r2SCAN+rVV10 run on (101)-oriented alpha-cristobalite SiO2 with 4.9 surface NH2 sites per nm², band of the symmetric N-H stretch of weakly hydrogen-bonded NH2 bonded to Hf and Si (one mode per cell) at the reacting site after the step N-H* + HfCl4 → N-HfCl3* + HCl, A_cell = 1.6 nm² (remark: not checked against measurements; one of several forms of this termination; the product may have lower forms) finished: IR intensity per cell from the dynamic dipole normal to the surface = 1.1 km/mol
r2SCAN+rVV10 run on hydroxylated bixbyite In2O3(111), with 3.4 bridging OH per nm², Hf atom (in C12H33HfN4; bonded to 4 N, and to O of the surface) of reacted Hf(NEtMe)4 (turned into C12H33HfN4 (with H from the slab, on O)), coverage 0.56 per nm² (remark: other products may be lower) finished: shortest Hf–N bond length = 2.05 Å, maximum Hf–N bond length = 2.35 Å, hafnium–oxygen bond distance to the surface = 2.11 Å, vertical distance above the highest heavy atom of the adsorbate-free surface = 2.0 Å
DFT-PBEsol run on antipolar orthorhombic (Pbca) HfO2 with In on 6.25% of the cation sites and compensating vacancies on 1.56% of the O sites, clamped to the polar phase's (111) plane at +2% biaxial strain, in its own lowest orientation, one quasi-random Hf30In2O63 cell (remark: not checked against measurements) finished: total energy difference with respect to the Pca2_1 ferroelectric film = -8.9 meV per formula unit
r2SCAN on HSE06 geometries run on monoclinic HfO2 (P21/c), Ca on Hf's site next to N on O's site, charge +2, spin 1/2, on the O site with 3 Hf at a mean 2.08 Å, about C1 symmetry, nucleus: Ca with 6 O at 2.11 to 2.32 Å and 1 N at 2.49 Å, part of the defect, 2.49 Å from the atom with the most spin (remark: the isotropic part lacks core polarization) finished: isotropic ⁴³Ca hyperfine coupling a = -1.40 MHz, anisotropic ⁴³Ca hyperfine constant b (A∥ = a + 2b) = -0.30 MHz
optB88-vdW//rev-vdW-DF2 run on reaction Al(N(CH3)2)3* → Al(N(CH3)2)2* + N(CH3)2* on Al/Sc-terminated Al3Sc(111) precovered with 2.0 (MeCp) per nm², lateral cell area: 2.03 nm² (remark: the same calculation in rev-vdW-DF2 missed its lab check on clean surfaces' barriers; the surface itself rearranges) finished: activation barrier relative to the adsorbed reactant = 0.54 eV, saddle-point energy with respect to the gaseous reactant = -1.19 eV, change in apparent activation energy relative to the clean surface, both measured from the gas phase = 0.40 eV
DFT-HSE06 run on an As vacancy with added S near the interface of Al2O3 on cation-terminated In0.5Ga0.5As(001), 2.0 Å into the In0.5Ga0.5As from interface 1, the upper cation-terminated (001) face of In0.5Ga0.5As against Al2O3 (remark: one site in one model; one charge is only metastable; this method missed its lab check) finished: +1/0 CTL relative to the In0.5Ga0.5As VBM = 1.41 eV, +1/-1 CTL relative to the In0.5Ga0.5As VBM = 1.30 eV, 0/-1 CTL relative to the In0.5Ga0.5As VBM = 1.19 eV
DFT-HSE06 run on wurtzite AlN (P63mc), O on N's site next to Zr on Al's site, charge +1, spin 1/2, about Cs symmetry, nucleus: Al with 4 N at 1.88 to 1.90 Å, 3.28 Å from the atom with the most spin, mean of 2 alike (remark: the isotropic part lacks core polarization) finished: ²⁷Al isotropic hyperfine coupling constant = 3.82 MHz, b(²⁷Al) = (A∥ − A_iso)/2 = 0.75 MHz
r2SCAN+rVV10 run on Pt(111)/wz-AlN(0001)/Pt(111) heterostructure under short-circuit conditions, 8 cation planes thick, fcc Pt strained to fit the film, abrupt single-domain model, with 1 N removed and 1 O added for each outermost cation at its top interface, polarized away from the top interface (remark: not checked against measurements; an electrode reconstructed; an electrode reconstructed in the reference capacitor) finished: shift in the top-electrode electron injection barrier, referenced to the stoichiometric interface = -0.70 eV
PW6B95-D3(BJ)//ωB97X-D3(BJ) run on the reactant complex of the gas-phase insertion TiBr4 + SiHCl → Ti(SiHBrCl)Br3, singlet (remark: not checked against measurements) finished: 298 K enthalpy referenced to the isolated reactants = -73.8 kJ mol⁻¹
r2SCAN-D4//ωB97X-D3(BJ) run on the gas-phase dissociation MoO2(NH2)(iPr-amd) → MoO2(iPr-amd) + NH2, iPr-amd: N,N'-diisopropylacetamidinato (remark: not checked against measurements) finished: BDE(0 K) = 2.80 eV
DFT-r2SCAN run on amorphous In-Ga-Zn oxide (In:Ga:Zn = 1:3:6), O atom (bonded to 4 Zn; to 1 In and 4 Zn without the defect; 3.51 Å from the defect) at interstitial H (charge -1; as a hydroxyl; nearest metals Zn at 2.3 Å, Zn at 2.4 Å, Ga at 2.6 Å, Zn at 2.6 Å and In at 3.0 Å) (remark: such values missed their lab check; a learned potential made the glass; metals trap two of the electrons, and in HSE06 such forms are almost never as stable as charge +1; includes a lasting rearrangement of the glass; the sign means little, as η is near 1) finished: ¹⁷O C_Q = -1.20 MHz, asymmetry ηQ of the quadrupole coupling tensor = 0.93
DFT-HSE06 run on Ga3AlP4 (P-43m), Ag on Al's site, an ordered alloy, with the pure elements as reservoirs (remark: not checked against measurements) finished: ΔHf (EF = E_VBM + Eg/2) = 3.08 eV, ground-state defect charge for EF − EV = Eg/2 = -2 e, formation energy at the VBM for charge state 0 = 3.95 eV, formation energy at the VBM for charge state -1 = 4.45 eV, formation energy at the VBM for charge state -2 = 5.37 eV
r2SCAN with HSE06 band edges run on rutile MgF2 (P42/mnm), interstitial Au, with the pure elements as reservoirs (remark: a lower state may be missing; not checked against measurements) finished: ΔHf (EF = E_VBM + Eg/2) = 5.99 eV, ground-state defect charge for EF − EV = Eg/2 = 1 e
RPBE run on Ti diffusion along the Σ13 (431)[-111] symmetric tilt grain boundary in bcc Mo (remark: the same calculation in r2SCAN missed its lab check) finished: E_segr vs the solute in its ground-state site in bulk Mo (<0 = bound) = -0.05 eV
transition-state theory on rev-vdW-DF2//r2SCAN+rVV10 run on hydroxylated hexagonal La2O3(0001), with 10.0 OH per nm², reaction O-H* + O-La(iPrCp)2* → (O)2La(iPrCp)* + iPrCpH (later ligand exchange; following O-H* + La(iPrCp)3 → O-La(iPrCp)2* + iPrCpH; the grafted La is bonded to one O and two OH of the surface), 1.20 nm² cell (remark: r2SCAN+rVV10 missed its lab check on barriers; the products lie above the transition state) finished: log10 of k in 1/s for the activated step at a temperature of 100 °C = 3.2, log10 of k in 1/s for the activated step at a temperature of 200 °C = 5.2, log10 of k in 1/s for the activated step at a temperature of 300 °C = 6.5, log10 of k in 1/s for the activated step at a temperature of 400 °C = 7.4
HISS run on normal, non-defective Si-O bond near the interface of HfO2/SiO2 on silicon(110), 1.0 Å into the amorphous SiO2 from interface 1, the upper (110) face of Si against SiO2, total charge 0, reaction: among the atoms of Si-O + H2, a step that breaks H-H and forms O-H and Si-H (remark: one path at one site in one model; may include a change elsewhere in the stack; the reactants have a lower arrangement; not checked against measurements) finished: energy of the initial state with respect to the neutral site plus free H2 = 0.87 eV
rev-vdW-DF2 run on the reaction Ni(CH2CHCH2)(Cp)* → Ni(CH2CCH2)(Cp)* + H* on Si-terminated NiSi2(111) precovered with 5.2 I per nm², 1.15 nm² cell (remark: this method missed its lab check on clean surfaces' barriers) finished: activation barrier relative to the adsorbed reactant = 1.07 eV
DFT-r2SCAN run on P on Si's site near the interface of nitrided SiO2 on the polar faces of 4H-SiC, 3.3 Å inside 4H-SiC at interface 1 with nitrided SiO2 (Si face, (0001)) (remark: one site in one model; shallow levels aren't counted) finished: equilibrium charge state for EF = E_VBM of 4H-SiC = 1 e, equilibrium charge state at EF = EC in 4H-SiC = -1 e
DFT-r2SCAN run on titanium carbosilicide (P63/mmc), interstitial manganese diffusion (remark: not checked against measurements) finished: in-plane migration barrier, (001) plane = 0.57 eV, upper-bound activation energy for migration in three dimensions = 6.15 eV, highest saddle-point energy along the Mn diffusion path relative to bulk Mn = 1.94 eV
PBEsol ΔSCF on r2SCAN+rVV10 geometries run on bare anatase TiO2(101), O atom (bonded to C; one of 4 alike) of intact adsorbed W(CO)6, coverage 0.86 per nm² (remark: its lab check passed, but had no case like this) finished: O 1s core-level binding energy (CLBE, from the surface's pre-adsorption vacuum level, aligned to one measured peak) = 539.37 eV, O 1s relative binding energy (substrate line set to zero) = 3.70 eV
G0W0@ωB97X-D3(BJ)//ωB97X-D3(BJ) run on gaseous PS, name: phosphorus monosulfide (remark: not checked against measurements) finished: IE of occupied level 1, numbered from the top with degenerate levels merged = 8.1 eV, IE of occupied level 2, numbered from the top with degenerate levels merged = 11.0 eV, IE of occupied level 3, numbered from the top with degenerate levels merged = 11.7 eV, IE of occupied level 4, numbered from the top with degenerate levels merged = 12.0 eV, IE of occupied level 5, numbered from the top with degenerate levels merged = 12.1 eV, IE of occupied level 6, numbered from the top with degenerate levels merged = 12.4 eV
B2GP-PLYP-D3(BJ)//ωB97X-D3(BJ) run on isolated-molecule reaction MoCl5(thf) + e⁻ → [MoCl4(thf)]⁺ + Cl + 2 e⁻, thf: tetrahydrofuran (remark: not checked against measurements) finished: thermochemical threshold at 0 K = 9.78 eV
RPBE on r2SCAN geometries run on dinickel silicide (Pnma), vacancy-mediated molybdenum diffusion, substitutional on the Ni site, paired with a Ni vacancy, b < a < c setting, chemical potentials limited by the elemental phases or spontaneous vacancy formation, competing compounds neglected (remark: the same calculation in r2SCAN missed its lab check; diffusion in real samples may be far faster) finished: activation energy of diffusion with equilibrium vacancies, Ni-rich = 2.65 eV, activation energy of diffusion with equilibrium vacancies, Si-rich = 1.88 eV
HSE06 ΔSCF on r2SCAN+rVV10 geometries run on (010)-oriented β-Ga2O3 with a hydroxylated surface (terminal OH: 5.8 × 10¹⁴ cm⁻², bridging OH: 5.8 × 10¹⁴ cm⁻²), O atom (in CH4GaO; bonded to H and Ga, and to Ga of the surface; accepting an H bond from O) of the adsorbed product of the step O-GaMe2* + H2O → O-GaMe(OH)* + CH4 (earlier: GaMe3 binds at O-H and loses Me as CH4), adsorbate coverage of 0.73 per nm² (remark: not checked against measurements; the product may have lower forms) finished: O 1s chemical shift referenced to the oxygen atom bonded to 2 H in the free H2O molecule = -2.62 eV
rev-vdW-DF2 run on the reaction CCHCHCHCHC* → CCHCHCCHC* + H* on Al/Ru-terminated RuAl(110) (remark: this method missed its lab check) finished: activation barrier relative to the adsorbed reactant = 0.74 eV
r2SCAN+rVV10//rev-vdW-DF2 run on H(ads) on NbSi2(10-12) (Si termination, Br precoverage 6.5 nm⁻²), lateral cell area: 1.53 nm² (remark: the same calculation in rev-vdW-DF2 missed its lab check on clean surfaces; the surface itself rearranges) finished: formation energy relative to H2(g) = -0.29 eV, shift in adsorption energy vs. the clean surface (positive if weaker) = 0.25 eV
transition-state theory on RPBE with r2SCAN+rVV10's prefactor run on adsorbed Co monomer on C-modified Cu(111) (¼ ML C) (remark: not checked against measurements; the adatom is metastable, as it's lower once it enters or rearranges the surface; functionals disagree on its spin; the added element's arrangement is assumed) finished: surface-diffusion hop rate per path, lowest-barrier direction, 25 °C = 3.6e-22 s⁻¹, surface-diffusion hop rate per path, lowest-barrier direction, 100 °C = 2.8e-15 s⁻¹, surface-diffusion hop rate per path, lowest-barrier direction, 250 °C = 2.1e-07 s⁻¹, surface-diffusion hop rate per path, lowest-barrier direction, 400 °C = 0.0048 s⁻¹
rev-vdW-DF2 run on reaction Ta((CH3)3CN)(N(CH3)2)2(NH2)* → Ta((CH3)3CN)(N(CH3)2)2* + NH2* on N-terminated ε-TaN(10-11) (remark: this method missed its lab check; the barrier may be far too high, as the path may not begin at the reactant's lowest pose) finished: activation barrier relative to the adsorbed reactant = 0.91 eV
PBEsol on rescaled r2SCAN geometries run on columbium carbide (Fm-3m), boron trapped by the carbon vacancy (remark: not checked against measurements) finished: log10 of the vacancy concentration per host atom required to trap 50% of the B at 100 °C = -41.2, log10 of the vacancy concentration per host atom required to trap 50% of the B at 400 °C = -22.6, log10 of the vacancy concentration per host atom required to trap 50% of the B at 800 °C = -14.0
DD-PBE0 on HSE06 geometries run on sapphire (aluminum(III) oxide), La_{Al}–Cu_{i} complex, charge 0, spin 1/2, about C1 symmetry, nucleus: La with 9 O at 2.15 to 2.95 Å, part of the defect, 2.78 Å from the atom with the most spin (remark: this charge is never the stable one) finished: spin density integrated over the atom's Voronoi cell = 0.080 electrons
DFT-HSE06 run on Zn4SeS3 (P-43m), Cl on S's site, an ordered alloy, with the pure elements as reservoirs (remark: not checked against measurements) finished: ΔHf (EF = E_VBM + Eg/2) = 0.14 eV, ground-state defect charge for EF − EV = Eg/2 = 1 e, formation energy at the VBM for charge state +1 = -1.38 eV, formation energy at the VBM for charge state -1 = 4.54 eV
DFT-HSE06 run on near-interface Ge vacancy in SiO2/Si0.75Ge0.25(110) (Si0.75Ge0.25 pseudomorphic to Si), distance from interface 1 into Si0.75Ge0.25 = 2.8 Å, 4 bonds to Si (remark: one site in one model; includes a wider rearrangement of the stack; not converged with the cell's size; this method missed its lab check) finished: 0/-1 CTL relative to the Si0.75Ge0.25 VBM = 0.64 eV, (0/-1) charge transition level below the CBM of Si0.75Ge0.25 = 0.25 eV, thermodynamic charge-state transition energy (0/-1) measured from the valence band top of amorphous SiO2 = 4.46 eV, depth of the (0/-1) defect level below the conduction band edge of amorphous SiO2 = 3.01 eV